Calculated properties

| Crystal | Case | Method | Remark | Result |
|---|---|---|---|---|
| low-density a-SiO2 | one NH3 molecule, bottleneck of one cell, ring = 8 Si + 8 O, d(bottleneck center–nearest atom) = 2.74 Å in the unperturbed host, guest–host d_min = 2.21 Å for H···O | transition-state theory on r2SCAN+rVV10 | not checked against measurements; the glass is a bond-switching model; may hold only below about 10^2 Pa; the top is approximate, as no saddle converged; uncertain by an order of magnitude or more; a real film may be far more permeable | log10 of the permeability in mol/(m s Pa) (that cell's, dilute gas, 25 °C) -13.0 |
| silicon oxycarbide (amorphous, 9 at% C, 0 at% H, model formula Si42C10O64) | one Xe atom | transition-state theory on r2SCAN on r2SCAN+rVV10 geometries | not checked against measurements; the glass is a bond-switching model; uncertain by an order of magnitude or more; a real film may be far more permeable; in some cells the top is approximate, as no saddle converged | log10 of the permeability in mol/(m s Pa) (dilute gas, 200 °C, median over 5 cells) -40.4; log10 of the permeability in mol/(m s Pa) (dilute gas, 400 °C, median over 5 cells) -32.6; log10 of the permeability in mol/(m s Pa) (dilute gas, 900 °C, median over 5 cells) -24.8 |